When MgY2Ni9 (R3m) is calculated with DFT (PBEsol), the V/N is 13.3 Å³ per atom. When ordered Cu₂Si₀.₇₅Ge₀.₂₅ (I4mm, #107) is calculated with DFT (r2SCAN), the V/N is 12.9 Å³ per atom. We ran DFT (PBEsol) on ordered AlP₀.₅As₀.₅ (Pca2₁, #29) and found that its V/N is 19.7 Å³ per atom. We ran MS2 on In₂B₂As₃Sb (P1, #1) and found that its V/N is 20.9 Å³ per atom. When Au₄Cu₂Zn₃ (C2/m, #12) is calculated with r2SCAN+SOC, the V/N is 14.9 Å³ per atom. When Ca₂LuSbO₆ (R3̄, #148) is calculated with DFT (r2SCAN), the V/N is 13.0 Å³ per atom. We ran PET-OMAD-S+D3(BJ) (machine-learned potential) on BeCd₄SSe₄ (R3m, #160) and found that its V/N is 24.3 Å³ per atom. When AgInSTe (Cc, #9) is calculated with PET-OMat-S+D3(BJ) (machine-learned potential), the V/N is 28.4 Å³ per atom.